First-principles data

Calculations on Ba<sub>3</sub>Al<sub>2</sub>Ge<sub>3</sub> (space group Fdd2) with r²SCAN yield a formation energy of -0.55 eV atom⁻¹.

With r²SCAN, we obtain for L12 MnPd<sub>3</sub> (space group Pm-3m) a calculated density of 10.46 g/cm3, a formation energy ΔE<sub>cp</sub> relative to the most competing phases of 0 meV per atom, a cohesive energy E<sub>c</sub> of 4.24 eV atom⁻¹ and an electronic density of states at the Fermi level N(E<sub>F</sub>) of 0.80 per eV per atom.